Computed values

At the DFT-PBEsol level, a neutral indium antisite on the gallium site in triclinic ordered In0.75Ga0.25P (P1, #1) (32 atoms per supercell, pure elements as reference) shows a formation energy of 0.29 eV.

According to DFT-PBEsol, tetragonal ordered Cs0.5K0.5YCdN2 (I-42m, #121) (remark: doubtful: the gap is so narrow that the bands may be inverted) has a hole mass (harmonic mean over directions) of 1.730 m_e.

According to HSE06@PBE, the (010) surface of InGaAlP3 (Imm2) (4.0 Å film) has a calculated smallest direct gap of 2.463 eV.

At the DFT-PBE level, a 2D form of S8 Sn1 Ti3 shows a work function of 6.17 eV.

At the PET-OMat-S (machine-learned potential) level, the hexagonal Ge1 Mn3(0001) surface (P63/mmc, #194) (8.3 Å thick) shows a surface energy of 1.57 J/m².

According to DFT-r2SCAN, the 3C-SiC(110) surface (F-43m, #216) (10.8 Å slab, dangling bonds saturated with H) has an electron affinity of 3.12 eV.

At the optB86b-vdW level, rhombohedral C5 Hf1 Ta4 (R-3m, #166) (remark: doubtful: it includes the strain energy of another functional's geometry) shows a formation energy of -0.78 eV per atom.

According to SCAN, a neutral Al-on-Ru antisite in RuCu2Al6 (P-3m1) (36-atom cell) has a density of states within about 0.4 eV of the Fermi level of 0.325 states/eV per atom.

According to DFT-r2SCAN, the trigonal ordered Cs0.5Rb0.5Cl(10-10) surface (P-3m1, #164) (16.0 Å thick) has an ionization energy of 6.57 eV.

According to WC, a germanium dopant on a phosphorus site in rhombohedral Al2 N1 P1 (R3m, #160) (25% Ge-doped) has a calculated gap between filled and empty levels of 0.000 eV.

At the PET-OMat-S (machine-learned potential) level, a gold dopant on a palladium site in tetragonal Ge1 Ir1 Pd1 (P4/nmm, #129) (sublattice concentration 1/8) shows a substitution energy of 0.48 eV.

At the DFT-PBE level, the bcc In(001) surface (5.6 Å thick) (remark: doubtful: it includes the strain energy of another functional's geometry) shows a surface energy of 0.37 J/m². When In (I4/mmm) is measured, the mean surface energy is 0.63 J/m² (generally measured just below the melting point).